[GGA-PBEsol] Ag₂Pd₃Pt (P2₁/m): elastic Debye temperature = 286.2 K
[SevenNet-l3i5 (machine-learned potential)] NiTi₃ (Cmcm) (remark: doubtful: it relaxed to a cell whose proportions differ from the given one's by over 8%): formation energy = -0.2 eV per atom
[r²SCAN] bcc iron (Im-3m), substitutional palladium (Pd_Fe), 12.5% Pd: lattice constant a = 2.907 Å, mean distance from the doped site to its 8 nearest neighbours = 2.517 Å, change in volume per atom = 4.173 %
[DFT-LDA] C₅HfWZr₃ (R3m) (remark: doubtful: the cells may differ in a second way, such as a distortion that only some of them made, so their differences needn't come from the stated change): density of states within about 0.4 eV of the Fermi level = 0.241 states/eV per atom
[DFT-LDA] Hf6MnAs2 (P-62m) (remark: doubtful: it includes the strain energy of another functional's geometry): formation energy = -0.7 eV per atom
[r²SCAN] BiCaCu (P6₃mc), tin-for-bismuth substitution (Sn_Bi), 1 in 8 (remark: doubtful: it relaxed to a cell whose proportions differ from the given one's by over 8%): substitution energy = 0.1 eV
[GGA-PBEsol] Rb2NiBr5 (I4mm): hole mass (harmonic mean over directions) = 1.637 m_e
[BEEF-vdW] Mg2CoBr6 (P-31m): largest spin moment on one atom = 2.467 μB